Computed values

compound, symmetry, theory, result
intermetallic CuIn2Ga8, "P4/mmm, tetragonal", r2SCAN meta-GGA, copper 3d occupation number per atom 9.6; occupied Cu 3d band center relative to the Fermi level -4.10 eV; indium 5s occupation number per atom 1.2; occupied In 5s band center relative to the Fermi level -4.54 eV; indium 5p occupation number per atom 1.6; occupied In 5p band center relative to the Fermi level -3.81 eV
intermetallic La3Ag8Zn3, "C2/m, monoclinic", r2SCAN meta-GGA, lanthanum 5d occupation number per atom 2.5; occupied La 5d band center relative to the Fermi level -2.20 eV; lanthanum 4f occupation number per atom 0.2; occupied La 4f band center relative to the Fermi level -1.88 eV; silver 4d occupation number per atom 9.8; occupied Ag 4d band center relative to the Fermi level -5.09 eV
ReBe2, P63/mmc, r2SCAN meta-GGA, rhenium 5d occupation number per atom 5.8; occupied Re 5d band center relative to the Fermi level -3.75 eV
Hf4GeAs, P4/mcc, r2SCAN meta-GGA, hafnium 5d occupation number per atom 3.1; occupied Hf 5d band center relative to the Fermi level -2.08 eV; germanium 4s occupation number per atom 1.2; occupied Ge 4s band center relative to the Fermi level -9.51 eV; germanium 4p occupation number per atom 3.0; occupied Ge 4p band center relative to the Fermi level -3.63 eV
K4Pd(PO4)2, "C2/m, monoclinic", r2SCAN meta-GGA, potassium 3p occupation number per atom 6.0; K 3p-band center vs. VBM (occupied states) -12.11 eV; palladium 4d occupation number per atom 8.6; Pd 4d-band center vs. VBM (occupied states) -1.44 eV; phosphorus 3p occupation number per atom 1.1; P 3p-band center vs. VBM (occupied states) -5.27 eV
intermetallic AcPdPt2Ga2, "P-3m1, trigonal", r2SCAN meta-GGA, platinum 5d occupation number per atom 8.9; occupied Pt 5d band center relative to the Fermi level -3.65 eV; gallium 4s occupation number per atom 1.2; occupied Ga 4s band center relative to the Fermi level -7.10 eV; gallium 4p occupation number per atom 2.1; occupied Ga 4p band center relative to the Fermi level -3.81 eV
intermetallic MnPtAuZn, "P4mm, tetragonal", r2SCAN meta-GGA, manganese 3d occupation number per atom 5.5; occupied Mn 3d band center relative to the Fermi level -3.58 eV; platinum 5d occupation number per atom 9.2; occupied Pt 5d band center relative to the Fermi level -3.85 eV; gold 5d occupation number per atom 9.7; occupied Au 5d band center relative to the Fermi level -5.27 eV
La2MgZn3Ge4, P-4m2, r2SCAN meta-GGA, germanium 4s occupation number per atom 1.6; occupied Ge 4s band center relative to the Fermi level -9.07 eV; germanium 4p occupation number per atom 3.5; occupied Ge 4p band center relative to the Fermi level -3.31 eV
Ca3Cr3(AsO4)4, "P2_1/c, monoclinic", r2SCAN+U, oxygen 2p occupation number per atom 5.1; O 2p-band center vs. VBM (occupied states) -4.77 eV
Na2AgAlAs2, Ibam, r2SCAN meta-GGA, silver 4d occupation number per atom 9.9; Ag 4d-band center vs. VBM (occupied states) -4.59 eV; aluminum 3p occupation number per atom 1.9; arsenic 4s occupation number per atom 1.6; As 4s-band center vs. VBM (occupied states) -10.53 eV; arsenic 4p occupation number per atom 4.3
Sn4BiSb3 (tin bismuth antimonide), "Pm-3m, cubic", r2SCAN+rVV10, tin 5s occupation number per atom 1.6; occupied Sn 5s band center relative to the Fermi level -6.84 eV; tin 5p occupation number per atom 2.3; occupied Sn 5p band center relative to the Fermi level -3.33 eV; bismuth 6s occupation number per atom 1.7; occupied Bi 6s band center relative to the Fermi level -10.95 eV
SrBi2O3(TeO3), R3, r2SCAN meta-GGA, tellurium 5p occupation number per atom 1.9; Te 5p-band center vs. VBM (occupied states) -4.63 eV; oxygen 2p occupation number per atom 5.1; O 2p-band center vs. VBM (occupied states) -2.64 eV
ordered Rb1.5K0.5ZnSn, "Pm, monoclinic", r2SCAN meta-GGA, tin 5s occupation number per atom 1.7; Sn 5s-band center vs. VBM (occupied states) -6.52 eV; tin 5p occupation number per atom 4.0; Sn 5p-band center vs. VBM (occupied states) -1.15 eV
intermetallic LaCu6Al6, "Immm, orthorhombic", r2SCAN meta-GGA, lanthanum 5d occupation number per atom 2.9; occupied La 5d band center relative to the Fermi level -2.51 eV; lanthanum 4f occupation number per atom 0.2; occupied La 4f band center relative to the Fermi level -2.21 eV; copper 3d occupation number per atom 9.7; occupied Cu 3d band center relative to the Fermi level -3.56 eV
HfSiO4, I41/amd, r2SCAN meta-GGA, hafnium 5d occupation number per atom 1.6; Hf 5d-band center vs. VBM (occupied states) -3.49 eV; silicon 3p occupation number per atom 0.8; Si 3p-band center vs. VBM (occupied states) -4.18 eV; oxygen 2p occupation number per atom 5.0; O 2p-band center vs. VBM (occupied states) -2.61 eV
TiRhIr, P63/mmc, r2SCAN meta-GGA, titanium 3d occupation number per atom 2.8; occupied Ti 3d band center relative to the Fermi level -2.69 eV; rhodium 4d occupation number per atom 8.3; occupied Rh 4d band center relative to the Fermi level -3.19 eV; iridium 5d occupation number per atom 8.0; occupied Ir 5d band center relative to the Fermi level -3.26 eV